DFT results

tetragonal GaAl4N2P3 in I-4m2, +1.6% isotropic strain within the (001) plane / DFT-r2SCAN / ε⊥ (normal to the (001) plane) -1.948 %
tetragonal CoPd3 in P4/mmm, +1% isotropic strain within the (001) plane / DFT-PBEsol / ε⊥ (normal to the (001) plane) -1.300 %
Ga3AlP4 in P-4m2, -0.75% biaxial strain in the (001) plane / DFT-r2SCAN / ε⊥ (normal to the (001) plane) 0.668 %
tetragonal VCrNi8 in P4/m, -1.2% isotropic strain within the (001) plane / DFT-r2SCAN / ε⊥ (normal to the (001) plane) 1.511 %
tetragonal Al3PSb2 in I-4m2, -4.5% isotropic strain within the (001) plane / DFT-r2SCAN / ε⊥ (normal to the (001) plane) 4.190 %
tetragonal MgSeO4 in I-4, +1.5% isotropic strain within the (001) plane / DFT-r2SCAN / ε⊥ (normal to the (001) plane) -1.760 %
tetragonal CdSiN2 in I-42d, -1.2% isotropic strain within the (001) plane / DFT-r2SCAN / ε⊥ (normal to the (001) plane) 1.624 %
chalcopyrite GaAlP2, +3% isotropic strain within the (001) plane / DFT-r2SCAN / ε⊥ (normal to the (001) plane) -2.847 %
tetragonal MgCdZn2O4 in I-4m2, +2% isotropic strain within the (001) plane / DFT-r2SCAN / ε⊥ (normal to the (001) plane) -1.829 %
SrNiSi in P4/nmm, +0.5% biaxial strain in the (001) plane / DFT-r2SCAN / ε⊥ (normal to the (001) plane) -0.466 %
tetragonal Ca5Se4Te in I4/m, -1% isotropic strain within the (001) plane / DFT-r2SCAN / ε⊥ (normal to the (001) plane) 0.347 %
tetragonal Li2O in P4_2/mnm, +2% isotropic strain within the (001) plane / DFT-PBEsol / ε⊥ (normal to the (001) plane) -0.763 %
tetragonal Sc2ZrIn in P4/mmm, +2% isotropic strain within the (001) plane / DFT-r2SCAN / ε⊥ (normal to the (001) plane) -2.927 %
tetragonal MgZn3O4 in P-4m2, +2% isotropic strain within the (001) plane / DFT-r2SCAN / ε⊥ (normal to the (001) plane) -3.156 %
tetragonal Mg3BN3 in P4/mmm, -3% isotropic strain within the (001) plane / DFT-r2SCAN / ε⊥ (normal to the (001) plane) 1.138 %
chalcopyrite ZnGeP2 in I-42d, +2.4% isotropic strain within the (001) plane / DFT-r2SCAN / ε⊥ (normal to the (001) plane) -2.120 %